Computed values

Formula	Symmetry	System	Functional	Formation energy from the elements [eV per atom]	experimental value
YPt₄In	Cmc2₁	-	r²SCAN	-0.83	-
Y5C3P	Cm	-	r²SCAN	-0.64	-
YNbPd₂Se₅	Amm2	-	r2SCAN+rVV10	-1.01	-
LiMg6GaO8	P4/mmm	-	r²SCAN	-2.74	-
CuBe₂P₂N₅	C2	-	r²SCAN	-0.73	-
Ni₂Ir₂S₅	R3̄m	-	r2SCAN+rVV10	-0.47	-
SrAgAl	C2/m	-	r²SCAN	-0.29	-
Y₂Fe₂GaGe₂Si	P1	-	r²SCAN	-0.59	-
SrSn₂As₂	R3̄m	-	GGA-PBEsol	-0.56	-
Li₂BiIO₆	R3̄	-	r²SCAN	-1.21	-
Zr₂SnO₆	P2₁/c	-	r2SCAN+rVV10	-3.16	-
Ca₃IrO₅	Pmma	-	r²SCAN	-2.46	-
VCrGe2	C2/m	-	r²SCAN	-0.09	-
ScVWO₇	P1̄	-	r2SCAN+rVV10	-2.79	-
Fe2Be13B4	R-3m	-	r²SCAN	0.04	-
Mg3N2	P63/mmc	-	r²SCAN	-0.85	Mg3N2 (Ia-3): formation enthalpy -110.7 kcal/mol (from heat of explosion of lead azide-metal powder mixtures, explosion calorimetry)
HoCr₂O₅	Cmcm	-	r2SCAN+U	-2.68	-
Ba₂Mg₃O₅	Cmcm	-	r²SCAN	-2.82	-
Ba₃Sn₃Bi₄	Cm	-	r²SCAN	-0.62	-
SrNd₂ZnO₅	P4/ncc	no spin	r²SCAN	-3.02	-
YCuTeS	P21/c	-	r2SCAN+rVV10	-1.37	-
Li₄Mn₃Sn₂O₉	P6₃cm	-	r2SCAN+U	-2.04	-
Ba₃Ru₂P₄	C2/c	-	r²SCAN	-1.10	-
CrCoIrPdPtZn3	P4/nmm	-	r²SCAN	-0.32	-
Ti2MnNiGe2	P21/m	-	r2SCAN+rVV10	-0.63	-
Li₂CoPt₆Ga₃	I4/mmm	-	r²SCAN	-0.67	-
Li5AsO	Pna21	-	r2SCAN+rVV10	-1.26	-
BaZr(BO₃)₂	R3̄c	-	r²SCAN	-3.18	-
Rb₂Cr₂Se₂S	C2/m	-	r2SCAN+rVV10	-0.94	-
Ta₃W	P4/nmm	-	r²SCAN	-0.05	-
Si₃PCl	P2₁/m	-	r2SCAN+rVV10	-0.36	-
Zr₂Nb(SO₄)₄F₅	P1	no spin	r²SCAN	-2.27	-